Calculated properties

V2O3F (Pc) (element: V) was studied in PBEsol+U+V (U and V by linear response), where its largest magnetic moment on any atom calculated with PBEsol+U+V equals 1.49 μ_B.
tetragonal MnFeAsO$_{6}$ (P-42$_{1}$m) (element: Fe) was studied in PBEsol+U+V (U and V by linear response), where its largest magnetic moment on any atom calculated with PBEsol+U+V equals 3.90 μ_B.
monoclinic CoCrF$_{6}$ (cobalt chromium fluoride) (P2$_{1}$/c) (element: Co) was studied in PBEsol+U+V (U and V by linear response), where its largest magnetic moment on any atom calculated with PBEsol+U+V equals 3.04 μ_B.
Within PBEsol+U+V (U and V by linear response), tetragonal Li$_{4}$FeCr$_{3}$O$_{8}$ (lithium iron chromium oxide) (P-4m2) (element: Cr) is found to have a largest magnetic moment on any atom calculated with PBEsol+U+V of 3.87 μ_B.
Within PBEsol+U+V (U and V by linear response), MgVO3 (I41/amd) (element: V) is found to have a largest magnetic moment on any atom calculated with PBEsol+U+V of 0.72 μ_B.
Within PBEsol+U+V (U and V by linear response), monoclinic Ag$_{5}$Zn$_{2}$Fe$_{3}$O$_{10}$ (silver zinc iron oxide) (C2/m) (element: Fe) is found to have a largest magnetic moment on any atom calculated with PBEsol+U+V of 3.91 μ_B.
Within PBEsol+U+V (U and V by linear response), K2MnPdCl6 (P21/c) (element: Pd) is found to have a largest magnetic moment on any atom calculated with PBEsol+U+V of 4.47 μ_B.
trigonal Mn$_{2}$VCl$_{6}$ (manganese vanadium chloride) (P-31m) (element: Mn) was studied in PBEsol+U+V (U and V by linear response), where its largest magnetic moment on any atom calculated with PBEsol+U+V equals 4.50 μ_B.
orthorhombic Li$_{4}$Mn$_{3}$O$_{8}$ (lithium manganese oxide) (F222) (element: Mn) was studied in PBEsol+U+V (U and V by linear response), where its largest magnetic moment on any atom calculated with PBEsol+U+V equals 2.79 μ_B.
orthorhombic potassium ferrite (KFeO$_{2}$) (Pna2$_{1}$) (element: Fe) was studied in PBEsol+U+V (U and V by linear response), where its largest magnetic moment on any atom calculated with PBEsol+U+V equals 3.59 μ_B.